orthorhombic GaCsOSe (Pmm2); DFT-PBE (remark: doubtful: it includes the strain energy of another functional's geometry); ΔEf: -1.02 eV/atom
Ir2Au2Ga3Si3 (Pm), on the lattice of Ir2Au2Ga3Al3; DFT (LDA); density of states within about 0.2 eV of the Fermi energy: 0.338 states/eV per atom
hexagonal ZrSiC2 (P63mc); optB86b-vdW; computed direct band gap: 0.898 eV
orthorhombic perovskite barium titanate, +3% strain along [010], no Poisson relaxation; DFT-r2SCAN; computed band-gap energy: 2.97 eV [expt.: BaTiO3 (P4mm): band gap 3.3 eV (n-type)]
rutile nickel fluoride; DFT-PBE (remark: doubtful: it relaxed to a cell whose proportions differ from the given one's by over 8%); maximum local spin moment: 1.655 Bohr magnetons [expt.: ordered moment 2 μB (tetragonal, for Ni, 23 K)]
CdZnO2 (R3m), at 6 GPa; PET-OMat-S (machine-learned potential); volume: 13.8 Å^3/atom
SbGaSe2Te (Cm), -1% biaxial strain in the (100) plane; PBE+D3(BJ); volume: 25.1 Å^3/atom
Li12WMoN8 (P-4m2); PET-OMat-S (machine-learned potential); elastic constant C44: 68.69 GPa; Voigt-Reuss-Hill Poisson ratio ν_VRH: 0.158; longitudinal sound velocity vl (polycrystalline): 7.046 km/s; transverse sound velocity vt of the polycrystalline aggregate: 4.490 km/s; Debye temperature derived from elastic moduli: 683.0 K
orthorhombic CaLiF3 (Cmcm); DFT-PBEsol; computed direct band gap: 6.511 eV
hexagonal NbLuSe4 (P-6m2); PBE+D3(BJ); volume: 23.3 Å^3/atom
orthorhombic Si2CGe (Pmn21); MACE-MPA-0 (machine-learned potential) (remark: doubtful: it relaxed to a cell whose proportions differ from the given one's by over 8%); ΔEf: 0.17 eV/atom
Hf3W3Zr2C4 (P3m1), +1.2% biaxial strain in the (0001) plane; PET-MAD-S 1.6 (machine-learned potential); volume: 15.1 Å^3/atom